Crystal & Symmetry & Case & Functional & Result & experiment \\
\hline
Fe3Ni4Hg & Pmmm & - & PET-OMat-S (machine-learned potential) & Voigt–Reuss–Hill shear modulus 66.89 GPa; Young's modulus E in the Hill approximation 168.5 GPa & - \\
LaYAl2O6 & P4/mmm & - & MACE-MPA-0+D3(BJ) (machine-learned potential) & Voigt–Reuss–Hill shear modulus 129.3 GPa; Young's modulus E in the Hill approximation 319.2 GPa; elastic stiffness constant C11 349.3 GPa; elastic stiffness constant C12 128.5 GPa; elastic stiffness constant C13 123.0 GPa; elastic stiffness constant C33 353.6 GPa & - \\
In5GaP5Sb & P3m1 & in the In5GaAs5Sb lattice & PBEsol & Voigt–Reuss–Hill shear modulus 28.29 GPa; Young's modulus E in the Hill approximation 68.67 GPa; elastic stiffness constant C11 78.97 GPa; elastic stiffness constant C12 22.82 GPa; elastic stiffness constant C13 15.05 GPa; elastic stiffness constant C33 96.04 GPa & - \\
Pb3Si3N8 & R3 & - & PET-MAD-S 1.6 (machine-learned potential) & Voigt–Reuss–Hill shear modulus 46.33 GPa; Young's modulus E in the Hill approximation 125.6 GPa; elastic stiffness constant C11 200.2 GPa; elastic stiffness constant C12 92.73 GPa; elastic stiffness constant C13 112.1 GPa; elastic stiffness constant C33 305.5 GPa & - \\
VNbC2 & P-6m2 & - & MACE-MPA-0 (machine-learned potential) & Voigt–Reuss–Hill shear modulus 54.16 GPa; Young's modulus E in the Hill approximation 149.5 GPa; elastic stiffness constant C11 248.4 GPa; elastic stiffness constant C12 221.0 GPa; elastic stiffness constant C13 108.1 GPa; elastic stiffness constant C33 518.5 GPa & - \\
CuZn3O4 & Cm & - & MACE-MPA-0 (machine-learned potential) & Voigt–Reuss–Hill shear modulus 30.48 GPa; Young's modulus E in the Hill approximation 84.49 GPa; VRH Poisson's ratio 0.386; aggregate compressional wave velocity V_P 5.484 km s⁻¹; isotropic aggregate V_S 2.364 km s⁻¹; Debye temperature derived from elastic moduli 344.3 K & - \\
Zn2PCl & P3m1 & - & PBEsol+D3(BJ) & Voigt–Reuss–Hill shear modulus 19.44 GPa; Young's modulus E in the Hill approximation 52.76 GPa; elastic stiffness constant C11 113.3 GPa; elastic stiffness constant C12 73.21 GPa; elastic stiffness constant C13 31.52 GPa; elastic stiffness constant C33 79.87 GPa & - \\
YIn2N3 & Immm & in the YSc2N3 lattice & PET-OMAD-S (machine-learned potential) & Voigt–Reuss–Hill shear modulus 113.6 GPa; Young's modulus E in the Hill approximation 292.3 GPa; VRH Poisson's ratio 0.286; aggregate compressional wave velocity V_P 6.816 km s⁻¹; isotropic aggregate V_S 3.729 km s⁻¹; Debye temperature derived from elastic moduli 537.5 K & - \\
cubic diamond (carbon) & - & - & rVV10 & Voigt–Reuss–Hill shear modulus 511.2 GPa; Young's modulus E in the Hill approximation 1093 GPa; elastic stiffness constant C11 1040 GPa; elastic stiffness constant C12 113.8 GPa; elastic stiffness constant C44 546.1 GPa & shear modulus 511.1 GPa (diamond, single crystal, unrelaxed, resolved on {111}<110> slip system, from measured elastic constants), Young's modulus 1200 GPa (diamond, 298 K), C11 1076.4 GPa (cubic, 298 K), C12 127 GPa (diamond, single crystal, natural isotopic composition (13C fraction 0.01105), Brillouin scattering), C44 576.6 GPa (diamond, single crystal, 296 K, Brillouin scattering) \\
Zn2SnGeO6 & R3 & - & MACE-MPA-0+D3(BJ) (machine-learned potential) & Voigt–Reuss–Hill shear modulus 86.14 GPa; Young's modulus E in the Hill approximation 224.9 GPa; elastic stiffness constant C11 337.7 GPa; elastic stiffness constant C12 152.2 GPa; elastic stiffness constant C13 124.3 GPa; elastic stiffness constant C33 273.4 GPa & - \\
Rh2As & Fm-3m & - & MACE-MPA-0 (machine-learned potential) & Voigt–Reuss–Hill shear modulus 81.70 GPa; Young's modulus E in the Hill approximation 216.4 GPa; elastic stiffness constant C11 356.9 GPa; elastic stiffness constant C12 129.5 GPa; elastic stiffness constant C44 65.34 GPa; VRH Poisson's ratio 0.324 & - \\
MoZrN2 & P4/mmm & - & PET-OMat-S (machine-learned potential) & Voigt–Reuss–Hill shear modulus 90.64 GPa; Young's modulus E in the Hill approximation 244.8 GPa; elastic stiffness constant C11 409.9 GPa; elastic stiffness constant C12 292.5 GPa; elastic stiffness constant C13 130.4 GPa; elastic stiffness constant C33 524.6 GPa & - \\
Na2As2SnS6 & P-3 & - & SevenNet-0 (machine-learned potential) & Voigt–Reuss–Hill shear modulus 8.17 GPa; Young's modulus E in the Hill approximation 21.71 GPa; elastic stiffness constant C11 54.33 GPa; elastic stiffness constant C12 27.96 GPa; elastic stiffness constant C13 6.53 GPa; elastic stiffness constant C33 24.39 GPa & - \\
HgZnSeTe & R3m & - & SevenNet-0 (machine-learned potential) & Voigt–Reuss–Hill shear modulus 12.78 GPa; Young's modulus E in the Hill approximation 34.87 GPa; elastic stiffness constant C11 61.08 GPa; elastic stiffness constant C12 33.68 GPa; elastic stiffness constant C13 31.09 GPa; elastic stiffness constant C33 71.26 GPa & - \\
Mg3Zn5S7Se & P3m1 & - & PET-OMat-S (machine-learned potential) & Voigt–Reuss–Hill shear modulus 25.62 GPa; Young's modulus E in the Hill approximation 67.39 GPa; elastic stiffness constant C11 97.63 GPa; elastic stiffness constant C12 46.22 GPa; elastic stiffness constant C13 36.92 GPa; elastic stiffness constant C33 112.1 GPa & - \\
spinel CdCr2O4 & Fd-3m & - & PBEsol & Voigt–Reuss–Hill shear modulus 54.54 GPa; Young's modulus E in the Hill approximation 148.9 GPa; elastic stiffness constant C11 230.3 GPa; elastic stiffness constant C12 161.2 GPa; elastic stiffness constant C44 74.08 GPa & - \\
Nb2HfN3 & C2/m & - & PET-MAD-S 1.6 (machine-learned potential) & Voigt–Reuss–Hill shear modulus 117.6 GPa; Young's modulus E in the Hill approximation 304.7 GPa; VRH Poisson's ratio 0.295; aggregate compressional wave velocity V_P 6.315 km s⁻¹; isotropic aggregate V_S 3.402 km s⁻¹; Debye temperature derived from elastic moduli 507.4 K & - \\
Mg3Hg & Pm-3m & - & PET-OMAD-S (machine-learned potential) & Voigt–Reuss–Hill shear modulus 15.35 GPa; Young's modulus E in the Hill approximation 41.95 GPa; elastic stiffness constant C11 63.26 GPa; elastic stiffness constant C12 46.78 GPa; elastic stiffness constant C44 23.26 GPa; VRH Poisson's ratio 0.366 & - \\
Pt8In2Bi & P4/mmm & - & PET-OMAD-S (machine-learned potential) & Voigt–Reuss–Hill shear modulus 49.52 GPa; Young's modulus E in the Hill approximation 136.0 GPa; elastic stiffness constant C11 228.5 GPa; elastic stiffness constant C12 157.9 GPa; elastic stiffness constant C13 153.3 GPa; elastic stiffness constant C33 221.6 GPa & - \\
Hg6STe5 & Cm & - & PET-OMat-S (machine-learned potential) & Voigt–Reuss–Hill shear modulus 12.53 GPa; Young's modulus E in the Hill approximation 33.54 GPa & - \\
GaP & R-3m & - & GFN1-xTB (tight binding) & Voigt–Reuss–Hill shear modulus 33.41 GPa; Young's modulus E in the Hill approximation 84.20 GPa; total energy with respect to the Pa-3 structure -18.63 meV atom⁻¹ & GaP (F-43m): shear modulus 56.5 GPa, Young's modulus 142 GPa \\
Hg5Se2Te3 & R3m & - & PET-MAD-S 1.6 (machine-learned potential) & Voigt–Reuss–Hill shear modulus 10.19 GPa; Young's modulus E in the Hill approximation 28.21 GPa; elastic stiffness constant C11 60.62 GPa; elastic stiffness constant C12 32.61 GPa; elastic stiffness constant C13 28.18 GPa; elastic stiffness constant C33 67.57 GPa & - \\
rock-salt SnSe & Fm-3m & - & LDA & Voigt–Reuss–Hill shear modulus 36.44 GPa; Young's modulus E in the Hill approximation 90.83 GPa; VRH Poisson's ratio 0.246; aggregate compressional wave velocity V_P 4.111 km s⁻¹; isotropic aggregate V_S 2.385 km s⁻¹; Debye temperature derived from elastic moduli 267.3 K & SnSe (Pnma): Young's modulus 26.4 GPa (ultrasonic pulse echo), longitudinal speed of sound 2730 m/s (ultrasonic pulse echo), transverse speed of sound 1250 m/s (ultrasonic pulse echo); SnSe (phase not stated): Debye temperature 210 K (80 K); SnSe (α, Pnma): shear modulus 16 GPa, Poisson's ratio 0.22 \\
Cd6S5Se & P3m1 & - & MACE-MPA-0 (machine-learned potential) & Voigt–Reuss–Hill shear modulus 14.01 GPa; Young's modulus E in the Hill approximation 38.36 GPa; elastic stiffness constant C11 68.28 GPa; elastic stiffness constant C12 43.35 GPa; elastic stiffness constant C13 33.57 GPa; elastic stiffness constant C33 81.77 GPa & - \\